Computed values

## cubic hafnium silver carbide (HfAg3C) (Pm-3m)
PBEsol results
lowest optical-branch frequency at the BZ center (negative for an imaginary mode): 18.45 1/cm